| compound | symmetry | system | theory | remark | result |
|---|---|---|---|---|---|
| gas-phase dissociative electron attachment e⁻ + FeCpCl(CO)2 → FeCl(CO)2 + Cp⁻ | - | - | B2GP-PLYP-D3(BJ)//ωB97X-D3(BJ) | not checked against measurements; a ground state's spin is unsure; spin-contaminated | thermodynamic threshold (T = 0 K) 1.49 eV |
| AlH(EtCp) adsorbed on Al/Ir-terminated IrAl(110) | - | - | RPBE//rev-vdW-DF2 | the same calculation in rev-vdW-DF2 missed its lab check | formation energy w.r.t. Al(s) + CH4(g) + H2(g) 6.85 eV |
| Ga3≡N• dangling bond near the Si3N4/polar GaN interfaces | - | 1.1 Å inside GaN from interface 2, Si3N4/GaN on the (000-1) N face | HSE06 hybrid DFT | one site in one model; this method failed its lab check on Si and SiC | vertical charge transition level above the GaN VBM (charge 0 → -1) 2.10 eV; energy gained by relaxing the defect in charge state -1 from the geometry of charge state 0 0.73 eV; vertical charge transition level above the GaN VBM (charge -1 → 0) 0.69 eV; energy gained by relaxing the defect in charge state 0 from the geometry of charge state -1 0.67 eV; mass-weighted atomic displacement on charge capture or emission, ΔQ (0/-1) 1.9 amu^½ Å |
| reaction Zn(C2H5)(acac)* → Zn(acac)* + C2H5* on Ni(111) | - | acac: acetylacetonate | harmonic transition-state theory on RPBE//rev-vdW-DF2 | no saddle, as the path falls straight to the products; the reactant is unbound in this method, so this means little | log10 of the forward rate coefficient in s⁻¹ at 200 °C 7.0; log10 of the forward rate coefficient in s⁻¹ at 300 °C 7.8; log10 of the forward rate coefficient in s⁻¹ at 400 °C 8.5 |
| Be-doped AlN in the planar-constrained layered hexagonal phase (6.25% cation substitution, compensating vacancies at 2.08% of N sites) | - | cell and ions relaxed to zero stress, single Al45Be3N47 SQS cell | GGA-PBEsol | not checked against measurements | E − E_wz 154.2 meV per formula unit |
| gaseous RhCp(py) | - | name: (cyclopentadienyl)(pyridine)rhodium | r²SCAN-D4//ωB97X-D3(BJ) | not checked against measurements | vertical ionisation energy (VIE) 7.08 eV; IE_ad (rearranged cation structure) 6.34 eV; adiabatic electron affinity (AEA) for forming the rearranged anion 0.60 eV |
| free pair of neutral potassium and tungsten atoms | - | lowest-energy state found, classical scattering from the repulsive branch, as a function of c.m. collision energy | scalar-relativistic ωB97M-V | not checked against measurements | transport cross-section σ_tr at E = 100 eV 4.32 Å²; transport cross-section σ_tr at E = 300 eV 2.65 Å²; transport cross-section σ_tr at E = 1000 eV 1.43 Å²; transport cross-section σ_tr at E = 3000 eV 0.745 Å² |
| (110) Si1 Ti1 surface | Pnma | outer planes as cut: Si/Si/Ti/Ti at depths of 0.0/0.3/0.7/1.2 Å, axes: 6.5 × 3.6 × 5.0 Å | rev-vdW-DF2 | not checked against measurements | electron work function 5.12 eV |
| an isolated pair of neutral K and Zn atoms | - | lowest electronic state found, relative to the separate atoms | scalar-relativistic Hartree-Fock | not checked against measurements | pair potential V(r) at r = 1.1 Å 60.62 eV; pair potential V(r) at r = 1.2 Å 41.93 eV; pair potential V(r) at r = 1.3 Å 29.42 eV; pair potential V(r) at r = 1.4 Å 21.05 eV; pair potential V(r) at r = 1.5 Å 15.42 eV; pair potential V(r) at r = 1.6 Å 11.57 eV |
| MgAl2O4 spinel | Fd-3m | N(i) center, growth conditions chosen to minimise the dopant's formation energy, N chemical potential -1.03 eV referenced to the element | r²SCAN with HSE06 band edges | a lower state may be missing; not checked against measurements | defect formation energy at the valence band maximum (q = +2) 3.00 eV; defect formation energy at the valence band maximum (q = +1) 4.24 eV; defect formation energy at the valence band maximum (q = 0) 6.92 eV; defect formation energy at the valence band maximum (q = -1) 10.74 eV; defect formation energy at the valence band maximum (q = -2) 17.13 eV; defect formation energy E^f for a mid-gap Fermi level 6.92 eV |
| amorphous HfO2 with 6.7×10¹⁴ OH/cm² | - | reaction O-H* + MoCl5 → O-MoCl4* + HCl at a full inhibitor layer of butylphosphonic acid (bound by BuPO3H2 + OH* → PC4H10O3* + H2O; 3.3 per nm²), less one molecule per cell,, surface cell area 1.19 nm², p = 10 Pa | transition-state theory on optB88-vdW//r²SCAN+rVV10 | not checked against measurements; a product has no bond to the surface, and might desorb; one patch of a glass that a learned potential made; the separated products may be too high; with estimated vibrations | k_B T² d ln k_des/dT for the gaseous product at 400 °C 0.63 eV; 400 °C desorption rate constant of the gaseous product, as log10(k/s⁻¹) 12.0 |
| silicon-rich a-SiN:H ([H] = 13 at.%, cell composition Si52N56H16) | - | reaction Si-N + NH3 → Si-NH2 + H-N of one molecule with one Si-N bond, at one 1.78 Å bond picked as typical, with the attacked Si bonded to 3 N and 1 Si, and the leaving N to 3 Si at angles of 116° and 122° to the bond | r²SCAN+rVV10 | the glass is a bond-switching model; the attacked bond doesn't fully break | ZPE(TS) − ZPE(free gas) − ZPE(empty glass) 0.00 eV; ZPE correction to the reaction energy (from the gas-phase molecule and pristine glass) 0.13 eV |
| isolated TiO2(001) slab of 3 cation layers cleaved from bulk anatase (I41/amd) | - | pristine surface | one-shot HSE06 on r²SCAN+rVV10 orbitals and geometries | not checked against measurements; these methods wrongly put other TiO2 phases below rutile | relative energy E_rel (bulk P42/mnm rutile = 0) 552.2 meV per cation; energy of the parent bulk crystal relative to bulk rutile (P42/mnm) -90.5 meV per cation |
| wz-GaN:Zn,Ti with 8.33% Zn and 8.33% Ti as percentages of all cation sites | - | (0001) film, -2% epitaxial strain, one Ga40Zn4Ti4N48 SQS supercell | r²SCAN+rVV10 | - | effective coordination number of N 4.0; average bond length l_av of N 1.930 angstrom |
| pristine Ru(0001) | - | reaction thiophene → C4H3S* + H* (by C-H scission), simulation cell cross-section 1.01 nm² | rev-vdW-DF2//r²SCAN+rVV10 | r2SCAN+rVV10 missed its lab check on barriers | transition-state energy relative to the adsorbed state 0.81 eV; E_TS − E(separated reactants) -1.82 eV |
| Si | - | Be(Si) center, charge-state-specific ground-state geometry | r2SCAN meta-GGA | - | relaxation volume for q = -2, E_F at the VBM -7.4 Å3; V_rel (q = -2, E_F = CBM) -1.8 Å3; gradient of formation energy against tensile biaxial strain, (001) plane, charge -2, p-type limit (E_F at VBM) 57 meV/%; strain coefficient of the formation energy for uniaxial stress along [110], tension positive, charge state q = -2, E_F = VBM 27 meV/% |
| interstitial H at the coincidence interface of Pnma NiSi(010) with two sheets of graphene | - | solute coverage of one atom per 1.13 nm², surface unit cells matched 4:21, relative rotation 12.6°, 2.4% and 1% strain on graphene | rev-vdW-DF2 | the same calculation in r2SCAN missed its lab check; an idealized interface, with no sites tried inside the graphene | per-solute change in Griffith work of fracture with the solute retained on the graphene surface (Rice-Wang theory, negative if embrittling) 1.84 eV |
| trimethylsilylated amorphous SiO2 (2.1 OSi(CH3)3 nm⁻², 2.1 OH nm⁻²) | - | etch step (*O)3Si(OH) + HCl(g) → (*O)2SiCl(OH) + *OH (HCl breaking the Si-O back bond), Si site with initial Si-O bond lengths of 1.61, 1.61, 1.62 and 1.65 Å, cleavage of the 1.65 Å bond, 1.45 nm² surface cell | r²SCAN+rVV10 | one patch of a glass that a learned potential made; one site of one small amorphous model; the reference surface relaxed to a lower form | vibrational zero-point correction to ΔE‡ with respect to the pre-reaction adsorption complex 0.05 eV; vibrational zero-point correction to the saddle-point energy relative to the infinitely separated reactants 0.11 eV; vibrational zero-point correction to ΔE_ads of the unreacted molecule 0.06 eV; ZPE correction to the reaction energy (separated reactants → product) 0.15 eV |
| subsurface H_i in Al3Ta(110) (Al termination) | - | least strongly bound atom of the H adlayer (10.0 nm⁻², 7 per cell), lowest-energy site at a depth of up to 2.15 Å, other adatoms remaining on the surface | rev-vdW-DF2 | - | H vib. freq. (fixed host, min. of 3 modes) 622 cm^-1; median of the three hydrogen vibration frequencies in the rigid-lattice approximation 748 cm^-1; frozen-host frequency of the hardest of the three vibrational modes of the hydrogen atom 1612 cm^-1 |
| alpha-Al2O3 | R-3c | Rh on Al's site, neutral, 1e20 defects/cm³ | HSE06 (partly with r²SCAN force constants) + T-matrix and Boltzmann transport | the same calculation in r2SCAN missed its lab check | average inverse relaxation time for phonon-defect scattering at 2 THz 0.83 ns⁻¹; average inverse relaxation time for phonon-defect scattering at 3 THz 4.9 ns⁻¹; average inverse relaxation time for phonon-defect scattering at 4 THz 20 ns⁻¹; average inverse relaxation time for phonon-defect scattering at 6 THz 130 ns⁻¹; average inverse relaxation time for phonon-defect scattering at 8 THz 100 ns⁻¹; average inverse relaxation time for phonon-defect scattering at 12 THz 92 ns⁻¹ |
| 2H-WS2 (P63/mmc) with N on 2.08% of the S sites (7.7×10²⁰ cm⁻³) | - | bulk layered crystal, periodic array of neutral dopants, at the undoped r2SCAN+rVV10 lattice | r²SCAN+rVV10 | not checked against measurements | mean lattice strain Δa/a on cell relaxation -0.228 %; relative change in lattice parameter c on relaxing the cell -0.502 %; in-plane lattice strain (⊥ c) on relaxing the cell -0.091 %; doping-induced linear strain coefficient β (ε = βN) -2.98 Å3; calculated band gap change due to dopant-induced lattice strain alone -0.025 eV |
| HCl on Ir(111) precovered with 0.25 ML O in fcc sites, (2×2) cell | - | non-dissociative adsorption, θ = 0.98 nm⁻² | r²SCAN+rVV10 | at best metastable, as a reacted form is lower in r2SCAN+rVV10 | E_def,surf 0.07 eV; deformation energy of the adsorbate 0.01 eV; E_int between the deformed adsorbate and surface -0.71 eV; non-local van der Waals contribution to the adsorption energy -0.23 eV; zero-point vibrational energy difference upon adsorption 0.06 eV; highest harmonic wavenumber of the adsorbate 2602 cm^-1 |
| a 5-atom Mo cluster on bare α-MoO3(010) | - | lowest form found, unreacted with the surface | GGA-PBEsol | the same calculation in r2SCAN+rVV10 missed its lab check; an atom lies within the surface; a larger cell may hold a lower, longer shape; the program warned about an electronic state | E_detach (one atom to an isolated adatom) 0.30 eV |
| wurtzite ZnO | P63mc | Li on Zn's site next to a vacancy of O, charge -1 | r2SCAN meta-GGA | the vacancy's electrons may be shared out unevenly | q_Bader(Zn) averaged over 2 atoms 4.0 Å from the defect center 1.26 e; net Bader charge of one oxygen atom located 4.2 Å from the centre of the defect -1.28 e |
| the gas-phase ion-pair formation e⁻ + ReO3Cl → ReO2Cl⁺ + O⁻ + e⁻ | - | - | CCSD(T)//ωB97X-D3(BJ) | not checked against measurements; some of this molecule's thresholds have a large triples correction | thermodynamic threshold (T = 0 K) 14.31 eV |
| Ge | Fd-3m | glide on (111) with slip vector 1/6[11-2], glide-set plane neighbouring an intrinsic fault, as for twin growth | r2SCAN meta-GGA | not checked against measurements | γ_usf above the defect-free crystal, relaxed only along the plane normal 1692 mJ/m²; position of the unstable stacking fault as a fraction of the slip vector (normal relaxation only) 0.5; theoretical shear strength from the maximum slope of the γ-surface slip path, with relaxation only perpendicular to the slip plane 22.70 GPa; generalised planar fault energy at full slip, measured from the fault-free crystal, with relaxation restricted to the normal direction 71.5 mJ/m² |
| SiH3Cl adsorbed on the Mo(111) surface | - | - | RPBE//rev-vdW-DF2 | the same calculation in rev-vdW-DF2 missed its lab check on binding energies; some starts fell apart, so it may be short-lived | G_ads (harmonic), 10 Pa, 200 °C -0.02 eV; G_ads (harmonic), 10 Pa, 300 °C 0.22 eV; G_ads (harmonic), 10 Pa, 400 °C 0.46 eV |
| Pca2₁ Hf0.5Zr0.5O2 with 6.25% Ga on cation sites and 3.12% F on anion sites | - | cell and ions relaxed to zero stress, single Hf15Zr15Ga2O62F2 SQS cell | r²SCAN+rVV10 | - | mean Bader charge on Ga atoms 2.01 e; mean Bader charge on Hf atoms 2.73 e; mean Bader charge on Zr atoms 2.69 e; mean Bader charge on O atoms -1.35 e; mean Bader charge on F atoms -0.80 e |
| O_i in amorphous InGaZnO4 generated with a cooling rate of 270 K/ps | - | at a site where it rests at charge 0 as a peroxide ion, with O bonded to Ga at 2.10 Å, In at 2.19 Å, Ga at 2.28 Å, and O bonded to In at 2.22 Å, In at 2.24 Å | r2SCAN meta-GGA | a learned potential made the glass; not checked against measurements, and a related check on crystals missed; one site in one model; includes a lasting rearrangement of the glass | (-2/0) thermodynamic transition level above the valence band edge 0.44 eV |
| the aqueous cleavage of the Si-C bond of Si(OSiH3)(OH)2-CH3 (a cluster model of a low-k organosilicate) by HF2⁻ | - | 3 further explicit waters, etchant at 1 mol/L, associative path | PBE0-D3(BJ)/SMD//B3LYP-D4 | this method missed its lab check; the change with temperature is unreliable | base-10 logarithm of the per-bond Eyring rate in s⁻¹ at 80 °C and an etchant concentration of 1 mol L⁻¹ -12.0 |
| reaction CoCl* + H* → Co* + HCl* on Si-terminated CoSi2(111) precovered with 8.1 Cl per nm² | - | cell cross-section 1.12 nm^2 | RPBE//rev-vdW-DF2 | the layer rearranges into a higher form than its reference, and a lower one may exist; the surface itself rearranges; only an estimate, as no saddle converged | activation energy relative to the separately adsorbed reactants 0.88 eV |
| atomic nitrogen (one atom) on free-standing pristine ML 1H-WS2 | - | permeation TS | rev-vdW-DF2 on r²SCAN+rVV10 geometries | bonds of the sheet break open | total magnetization 1 Bohr magnetons |